Sc<sub>2</sub>Se<sub>2</sub>S (space group C2/m); HSE06; computed minimum vertical gap between the valence and conduction bands: 2.37 eV
V5Si4 (space group Pnma), (121) surface; r2SCAN; WF: 4.57 eV
SiSeS (space group Ima2); HSE06; computed minimum vertical gap between the valence and conduction bands: 3.54 eV
Hf<sub>3</sub>SrN<sub>4</sub> (space group R-3m); r2SCAN; bulk modulus: 214 GPa
Ru<sub>3</sub>Sr<sub>6</sub>O<sub>14</sub> (space group P3), neutral vacant O site, oxygen-rich environment; r2SCAN; formation energy: 2.25 eV
Hf6C (space group P-31m); LDA; V/N: 18.9 Å³/atom
(110)-oriented ordered Mg<sub>0.25</sub>Cd<sub>0.75</sub>Se surface (space group P-43m); r2SCAN; specific surface energy: 0.41 J/m2
Ru<sub>2</sub>InO<sub>6</sub> (space group P321); r2SCAN; bulk modulus: 220 GPa
(010)-oriented Nb<sub>8</sub>Ti<sub>8</sub>GaSb<sub>7</sub>O<sub>48</sub> surface (space group P1); r2SCAN; specific surface energy: 0.96 J/m2
InZr<sub>3</sub>S (space group Cmcm); r2SCAN; bulk modulus: 119 GPa
BiKO<sub>2</sub> (space group C2/c); r2SCAN (remark: no self-trapped carrier was found); energy gain on self-trapping of an excess electron: 0.00 eV
Mg31Ru32TlP32 (space group Cm); PBEsol; heat of formation: -0.64 eV per atom
NiSnO3 (space group R-3); r2SCAN+U; elongation of the equilibrium crystal habit: 1; degree of flatness of the equilibrium particle shape: 1.59; Wulff area fraction of the main facet family: 34 %; Wulff-averaged surface energy: 1.34 J/m2; energy of formation for a particle 5 nanometres in size: -1.499 eV per atom; ECS sphericity: 0.92
L12 Ir<sub>3</sub>Sc (space group Pm-3m); r2SCAN; G: 121 GPa; elastic modulus (E): 316 GPa
Sr7Mg16CdP16 (space group P-3m1); PBEsol; G: 38 GPa; elastic modulus (E): 94 GPa
(1-10)-oriented FeMn<sub>8</sub>Sr<sub>8</sub>Na<sub>7</sub>H<sub>48</sub> surface (space group P1); r2SCAN (remark: may be polar); specific surface energy: 0.39 J/m2